{"formula": "SiI2(CH3)2* dissociation into SiI2CH3* and CH3* on Mo(110)", "xc": "rev-vdW-DF2", "remark": "this method missed its lab check; the path may rise further; it probably has a faster way to split; only an estimate, as no saddle converged; further bonds break past the saddle", "activation barrier from the adsorbed reactant [eV]": 0.36, "energy of the transition state relative to the gas-phase reactant [eV]": -1.14}